Calculated properties

Task: estimate the MACE-MPA-0+D3(BJ) (machine-learned potential) result for C5H5ClIN in P21/m (-2.25% uniaxial strain along [001]) (remark: doubtful: it relaxed to a cell whose proportions differ from the given one's by over 8%).
Answer: energy relative to the unstrained structure 0.634 meV/atom and stress along the uniaxial loading direction (positive for tension) -0.554 GPa

Task: estimate the MACE-MPA-0 (machine-learned potential) result for the barium ruthenium oxide Ba2Ru3O8 in No. 12 (-3.6% equibiaxial strain in (001), other strain components zero).
Answer: energy relative to the unstrained structure 26.90 meV/atom and average in-plane normal stress (+ tensile, − compressive) -8.318 GPa

Q: What does PET-MAD-S 1.6 (machine-learned potential) give for SrCF in C2/m (-4.5% biaxial strain in the (001) plane, other dimensions held)?
A: The energy relative to the unstrained structure is 34.03 meV/atom and the average in-plane normal stress (+ tensile, − compressive) is -7.526 GPa.

Q: What does CHGNet 0.3.0 (machine-learned potential) give for intermetallic TaMoAuAl5 in No. 25 (biaxial ε∥ = +1%, (100) plane) (remark: doubtful: it relaxed to a cell whose proportions differ from the given one's by over 8%)?
A: The energy relative to the unstrained structure is 0.448 meV/atom and the average in-plane normal stress (+ tensile, − compressive) is 0.460 GPa.

Task: estimate the PET-OMat-S (machine-learned potential) result for Ni9GeSb2 in P4/mmm (-3% uniaxial strain along [001]).
Answer: energy relative to the unstrained structure 5.102 meV/atom and stress along the uniaxial loading direction (positive for tension) -4.300 GPa

Q: What does PET-OMat-S (machine-learned potential) give for the rubidium titanium bromide RbTiBr3 in No. 194 (biaxial ε∥ = -1.6%, (11-20) plane)?
A: The energy relative to the unstrained structure is 1.577 meV/atom and the average in-plane normal stress (+ tensile, − compressive) is -0.463 GPa.

Q: What does PET-MAD-S 1.6 (machine-learned potential) give for the barium palladium antimonide BaPd2Sb2 in No. 139 (ε_[100] = +3.6%, uniaxial)?
A: The energy relative to the unstrained structure is 8.820 meV/atom and the stress along the uniaxial loading direction (positive for tension) is 3.179 GPa.

Task: estimate the GGA-PBEsol result for wolframite-type WMgO4 in No. 13 (biaxial ε∥ = -0.5%, (001) plane).
Answer: energy relative to the unstrained structure 0.564 meV/atom and average in-plane normal stress (+ tensile, − compressive) -1.332 GPa

Task: estimate the r²SCAN result for the hafnium zirconium oxide HfZrO4 in No. 88 (biaxial ε∥ = +0.5%, (001) plane).
Answer: energy relative to the unstrained structure 0.856 meV/atom and average in-plane normal stress (+ tensile, − compressive) 2.955 GPa

Task: estimate the MACE-MPA-0 (machine-learned potential) result for face-centered cubic Ru (biaxial ε∥ = +0.5%, (111) plane).
Answer: energy relative to the unstrained structure 1.658 meV/atom and average in-plane normal stress (+ tensile, − compressive) 3.730 GPa

Task: estimate the PET-MAD-S 1.6+D3(BJ) (machine-learned potential) result for TiHf4S5Se5 in No. 156 (biaxial ε∥ = +1%, (0001) plane).
Answer: energy relative to the unstrained structure 2.167 meV/atom and average in-plane normal stress (+ tensile, − compressive) 1.453 GPa

Task: estimate the Tersoff (force field) result for orthorhombic tridymite (SiO2) in No. 20 (ε = +2% along [100], all other strain components zero).
Answer: energy relative to the unstrained structure 1.760 meV/atom and stress along the uniaxial loading direction (positive for tension) 1.776 GPa

Q: What does r2SCAN+D3(BJ) give for COTe in No. 160 (ε = +2% along [11-20], all other strain components zero)?
A: The energy relative to the unstrained structure is 0.307 meV/atom and the stress along the uniaxial loading direction (positive for tension) is 0.174 GPa.

Q: What does r2SCAN+D3(BJ) give for skippenite (Bi2Se2Te) (biaxial ε∥ = +3%, (11-20) plane)?
A: The energy relative to the unstrained structure is 9.692 meV/atom and the average in-plane normal stress (+ tensile, − compressive) is 1.574 GPa.

Q: What does r²SCAN give for the francium potassium bromide Fr3KBr4 in No. 65 (ε_[010] = -3%, uniaxial)?
A: The energy relative to the unstrained structure is 4.842 meV/atom and the stress along the uniaxial loading direction (positive for tension) is -1.093 GPa.

Q: What does r²SCAN give for Zn3Hg3S4Se2 in No. 156 (ε_[11-20] = -0.75%, uniaxial)?
A: The energy relative to the unstrained structure is 0.250 meV/atom and the stress along the uniaxial loading direction (positive for tension) is -0.417 GPa.

Q: What does r²SCAN give for intermetallic HfFeAl5 in No. 123 (biaxial ε∥ = -2.4%, (110) plane) (remark: doubtful)?
A: The energy relative to the unstrained structure is 15.26 meV/atom.

Task: estimate the PET-MAD-S 1.6 (machine-learned potential) result for Li4SiGeS6 in Cm (+3% biaxial strain in the (001) plane, other dimensions held).
Answer: energy relative to the unstrained structure 9.598 meV/atom and average in-plane normal stress (+ tensile, − compressive) 2.411 GPa

Q: What does CHGNet 0.3.0 (machine-learned potential) give for the vanadium molybdenum oxide V2MoO6 in No. 162 (biaxial ε∥ = +2.4%, (0001) plane)?
A: The energy relative to the unstrained structure is -3.525 meV/atom and the average in-plane normal stress (+ tensile, − compressive) is 4.654 GPa.

Task: estimate the HSE12 result for the iron nickel boride FeNi7B4 in No. 35 (sheared by +1.5% between the [001] and [010] axes) (remark: doubtful).
Answer: energy relative to the unstrained structure 0.668 meV/atom and tangential stress 1.613 GPa

Task: estimate the SevenNet-l3i5 (machine-learned potential) result for Ba2TiSnO6 in Fm-3m (-2.25% biaxial strain in the (001) plane).
Answer: energy relative to the unstrained structure 13.35 meV/atom and average in-plane normal stress (+ tensile, − compressive) -7.157 GPa

Task: estimate the r²SCAN result for BaGe4O9 in No. 150 (biaxial ε∥ = -1.6%, (11-20) plane).
Answer: energy relative to the unstrained structure 3.857 meV/atom and average in-plane normal stress (+ tensile, − compressive) -2.714 GPa

Q: What does r²SCAN give for TaW5Mo4 in P4/mmm (-1.5% biaxial strain in the (001) plane)?
A: The energy relative to the unstrained structure is 12.06 meV/atom and the average in-plane normal stress (+ tensile, − compressive) is -8.358 GPa.

Q: What does PET-OMat-S (machine-learned potential) give for NbV2P in Cmcm (-3% biaxial strain in the (001) plane, other dimensions held)?
A: The energy relative to the unstrained structure is 38.39 meV/atom and the average in-plane normal stress (+ tensile, − compressive) is -15.60 GPa.